According to ωB97X-D3(BJ), the reactant complex of the gas-phase ligand exchange GaF3 + Si(CH3)3(N(CH3)2) → Ga(N(CH3)2)F2 + SiF(CH3)3 (singlet) has an entropy relative to the separated reactants at 298 K and 1 bar of -186.1 J/(mol K) and a sum of Hirshfeld charges on the atoms of the first reactant of -0.38 e.

At the rev-vdW-DF2 level, CH$_{3}$NCHCCH$_{2}$ on the (101) face of Al/Cu-terminated θ-CuAl$_{2}$ shows a net Bader charge of the adsorbate of -1.87 e, a Δφ on adsorption at 1.41 nm² per adsorbate of -0.44 eV and a highest harmonic vibrational frequency of the adsorbate of 3004 cm⁻¹.